Simulation summary

With r2SCAN+U, we obtain for the KMnF4·H2O (11-1) surface (C2/c, monoclinic) (H termination above K) an out-of-plane displacement of outer hydrogen atoms (positive away from the slab centre) of -0.75 angstrom.

With r2SCAN+rVV10, we obtain for the Ba3GaO (100) surface (Pnma, orthorhombic) (Ba termination above BaGaO) an out-of-plane displacement of outer barium atoms (positive away from the slab centre) of -0.41 angstrom.

Calculations on the La3AlO6 (110) surface (Cmc2_1, orthorhombic) (O termination above La and O) with DFT (r2SCAN) yield an out-of-plane displacement of outer oxygen atoms (positive away from the slab centre) of -0.34 angstrom.

With DFT (r2SCAN), we obtain for the (10-11) surface of CrAs (P63/mmc) (ending in half a plane of Cr over As) an out-of-plane displacement of outer chromium atoms (positive away from the slab centre) of -0.36 angstrom.

With DFT (r2SCAN), we obtain for the Ag6MnF12 (10-11) surface (R-3, rhombohedral) (F termination above Ag, F and Ag) an out-of-plane displacement of outer fluorine atoms (positive away from the slab centre) of -0.10 angstrom.

Calculations on the scheelite-type calcium selenate (112) surface (O termination above O, O and O) with DFT (r2SCAN) yield an out-of-plane displacement of outer oxygen atoms (positive away from the slab centre) of 0.13 angstrom.

Calculations on the SrPtAs (10-12) surface (P6_3/mmc, hexagonal) (PtAs termination above 2 Sr) with DFT (r2SCAN) yield an out-of-plane displacement of outer arsenic atoms (positive away from the slab centre) of -0.10 angstrom and an out-of-plane displacement of outer platinum atoms (positive away from the slab centre) of -0.27 angstrom.

With DFT (r2SCAN), we obtain for the (110) surface of Co3B (Pnma) (ending in CoB over 4 Co) an out-of-plane displacement of outer boron atoms (positive away from the slab centre) of -0.08 angstrom and an out-of-plane displacement of outer cobalt atoms (positive away from the slab centre) of -0.15 angstrom.

Calculations on the barium metavanadate (010) surface (C2/m, monoclinic) (BaV2O6 termination above BaV2O6) with DFT (r2SCAN) yield an out-of-plane displacement of outer barium atoms (positive away from the slab centre) of 0.27 angstrom and an out-of-plane displacement of outer vanadium atoms (positive away from the slab centre) of -0.18 angstrom.

With DFT (r2SCAN), we obtain for the LaGaN (10-11) surface (R-3m, rhombohedral) (Ga termination above N) an out-of-plane displacement of outer gallium atoms (positive away from the slab centre) of 0.16 angstrom.

With r2SCAN+rVV10, we obtain for the Ba7Al4Sb9 (001) surface (Pmmn, orthorhombic) (Sb termination above Ba, Ba2Sb4, 2 Al and 2 Al) an out-of-plane displacement of outer antimony atoms (positive away from the slab centre) of -0.51 angstrom.

Calculations on the (001) surface of chalcopyrite CdSnAs2 (I-42d) (ending in half a plane of As over CdSn) with r2SCAN+rVV10 yield an out-of-plane displacement of outer arsenic atoms (positive away from the slab centre) of 0.09 angstrom.

With r2SCAN+U, we obtain for the Ba3CoRu2O9 (001) surface (Cmcm, orthorhombic) (half a layer of Co termination above BaO3) an out-of-plane displacement of outer cobalt atoms (positive away from the slab centre) of -0.57 angstrom.

With r2SCAN+rVV10, we obtain for the rocksalt lanthanum monoarsenide (100) surface (Fm-3m, cubic) (LaAs termination above LaAs) an out-of-plane displacement of outer lanthanum atoms (positive away from the slab centre) of -0.08 angstrom and an out-of-plane displacement of outer arsenic atoms (positive away from the slab centre) of -0.03 angstrom.

With DFT (r2SCAN), we obtain for the Mo5Ge3 (101) surface (I4/mcm, tetragonal) (Mo termination above Ge) an out-of-plane displacement of outer molybdenum atoms (positive away from the slab centre) of -0.39 angstrom.

With r2SCAN+rVV10, we obtain for the ordered Cd0.5Zn0.5Te0.75Se0.25 (101) surface (C2, monoclinic) (Cd2Zn2Te3Se termination above Cd2Zn2Te3Se) an out-of-plane displacement of outer tellurium atoms (positive away from the slab centre) of 0.24 angstrom, an out-of-plane displacement of outer cadmium atoms (positive away from the slab centre) of -0.55 angstrom, an out-of-plane displacement of outer zinc atoms (positive away from the slab centre) of -0.55 angstrom and an out-of-plane displacement of outer selenium atoms (positive away from the slab centre) of 0.09 angstrom.

With r2SCAN+rVV10, we obtain for the KMo3Te3 (21-30) surface (P6_3/m, hexagonal) (Te termination above half a layer of Mo2Te4, K, 2 Mo, Te and 2 Mo) an out-of-plane displacement of outer tellurium atoms (positive away from the slab centre) of -0.03 angstrom.

With DFT (r2SCAN), we obtain for the (010) facet of NaUO2(BO3) (Pbcm, orthorhombic) (O termination above U) an out-of-plane displacement of outer oxygen atoms (positive away from the slab centre) of -0.26 angstrom.

Calculations on the (20-1) surface of CaBi2O4 (C2/m) (ending in BiO over O) with DFT (r2SCAN) yield an out-of-plane displacement of outer bismuth atoms (positive away from the slab centre) of -0.16 angstrom and an out-of-plane displacement of outer oxygen atoms (positive away from the slab centre) of -0.16 angstrom.

Calculations on the BaAu2SbAs (100) surface (P2_1/m, monoclinic) (Au termination above BaAuAs) with r2SCAN+rVV10 yield an out-of-plane displacement of outer gold atoms (positive away from the slab centre) of -0.30 angstrom.

With DFT (r2SCAN), we obtain for the orthorhombic magnesium metasilicate perovskite (120) surface (O termination above O and MgO) an out-of-plane displacement of outer oxygen atoms (positive away from the slab centre) of 0.34 angstrom.

Calculations on the BeGeAsP (010) surface (Cc, monoclinic) (BeP termination above GeAs) with DFT (r2SCAN) yield an out-of-plane displacement of outer beryllium atoms (positive away from the slab centre) of -0.47 angstrom and an out-of-plane displacement of outer phosphorus atoms (positive away from the slab centre) of 0.03 angstrom.

Calculations on the hafnium(IV) selenite (011) surface (P2_1/c, monoclinic) (O termination above Se and O) with DFT (r2SCAN) yield an out-of-plane displacement of outer oxygen atoms (positive away from the slab centre) of -0.26 angstrom.

Calculations on the Li3Al2 (0001) surface (R-3m, rhombohedral) (half a layer of Li termination above Li and Al) with DFT (r2SCAN) yield an out-of-plane displacement of outer lithium atoms (positive away from the slab centre) of -0.24 angstrom.